Be2Re (P63/mmc), crystal structure from r2SCAN | HSE06 + Boltzmann transport with a constant mean free path (remark: the same calculation in r2SCAN missed its lab check) | apparent carrier density from the size of the mean Hall coefficient at 295 K: 10.0 ×10²² cm⁻³ | Hall mobility at 295 K per nm of mean free path: 0.657 cm²/(V s)
PtCaSi (P21/c), relaxed using the r2SCAN functional, b the shortest axis and c the longest | LAK + Boltzmann transport with a constant mean free path (remark: the same calculation in r2SCAN missed its lab check) | apparent carrier density from the size of the mean Hall coefficient at 295 K: 2.26 ×10²² cm⁻³ | Hall mobility at 295 K per nm of mean free path: 0.718 cm²/(V s)
Cd3Y (Fm-3m), crystal structure from r2SCAN | r²SCAN with spin–orbit coupling + Boltzmann transport with a constant mean free path (remark: the same calculation in r2SCAN missed its lab check) | apparent carrier density from the size of the mean Hall coefficient at 295 K: 1.45 ×10²² cm⁻³ | Hall mobility at 295 K per nm of mean free path: 2.77 cm²/(V s)
CoSn-type PbRh, crystal structure from r2SCAN | PBEsol + Boltzmann transport with a constant mean free path (remark: the same calculation in r2SCAN missed its lab check; so anisotropic that a polycrystal's value can lie far from the mean) | apparent carrier density from the size of the mean Hall coefficient at 295 K: 0.821 ×10²² cm⁻³